First-principles data

Formula	Space group	Case	Functional	Mean atomic volume [Å^3/atom]
Be26FeSe27	#216	-	DFT (r2SCAN)	17
ScFe10Si2	#12	-	DFT (r2SCAN)	12
Tl3VSe4	#217	-	r2SCAN+rVV10	29
ordered Mn5Ge1.5Si1.5	#189	-	DFT (r2SCAN)	13
V4AlSnC2	#187	-	DFT (r2SCAN)	13
Nb18Si6C5P	C2/m	no spin	DFT (r2SCAN)	15
HfNF	#14	-	hybrid DFT (HSE06)	13
Ti4CoPd	#123	-	r2SCAN+rVV10	15
Ba2DyCu2CoO7	#47	-	DFT (r2SCAN)	13
BaSnSb2	#140	-	DFT (r2SCAN)	34
Ta4ZnB	#124	-	DFT (r2SCAN)	15
Al2S3	#9	-	r2SCAN+rVV10	21
TaNb2O7F	#65	-	hybrid DFT (HSE06)	12
K6MgO4	#186	-	hybrid DFT (HSE06)	19
Ag8Zn2Ga	C2/m	-	DFT (r2SCAN)	17
Zn8Ge8Sb15S	#5	-	HSEsol	27